According to RPBE, a single Zr adatom on Rh(111) (remark: the same calculation in r2SCAN+rVV10 missed its lab check on metal adatoms) has an atomic adsorption energy with respect to the isolated atom (negative means binding) of -6.918 eV.
At the RPBE level, a single W adatom on Al(111) with Pb in a quarter of its top layer (remark: the same calculation in r2SCAN+rVV10 missed its lab check on metal adatoms; the adatom is metastable, as it's lower once it enters or rearranges the surface; the added element's arrangement is assumed) shows an atomic adsorption energy with respect to the isolated atom (negative means binding) of -4.458 eV.